First-principles data

Within PBEsol, NiVAs [P-62m, no. 189] is found to have a bulk elastic modulus of 201 GPa.

Within PBEsol+D3, SnAuSb [F-43m, no. 216] is found to have a bulk elastic modulus of 84 GPa.

Within PET-OMat-S (machine-learned potential), In2Ga5P3As4 [R3m] is found to have a bulk elastic modulus of 60 GPa.

Within PBEsol, MoZrSi [Fmmm, no. 69] is found to have a bulk elastic modulus of 180 GPa.

Within PET-MAD-S 1.6 (machine-learned potential), Sn3Si4Ge7 [R3m, no. 160] is found to have a bulk elastic modulus of 64 GPa.

YAu2 [I4/mmm] (on the lattice of HfAu2) was studied in PBEsol, where its bulk elastic modulus equals 205 GPa.

Ni2GaZn [P63/mmc] was studied in PBEsol, where its bulk elastic modulus equals 150 GPa.

AlCuTi [P6_3/mmc, no. 194] was studied in EAM (force field) (remark: doubtful: it relaxed to a cell whose proportions differ from the given one's by over 8%), where its bulk elastic modulus equals 57 GPa.

Zn4BeSe4Te [Cm, no. 8] was studied in PBEsol, where its bulk elastic modulus equals 64 GPa.

hcp Pb [P63/mmc] (started as hcp) was studied in PET-OMAD-S (machine-learned potential), where its bulk elastic modulus equals 40 GPa. Experimentally, it has a bulk modulus of 46.63 GPa (hcp, high-pressure phase, extrapolated to zero pressure, diamond anvil XRD).

Within PBEsol, ilmenite-type MgGeO3 is found to have a bulk elastic modulus of 178 GPa. As measured, it has a bulk modulus of 187 GPa (ilmenite structure, isothermal, pressure derivative assumed 4, static compression).

Al3Cu4W [I4/mmm, no. 139] was studied in PBEsol, where its bulk elastic modulus equals 158 GPa.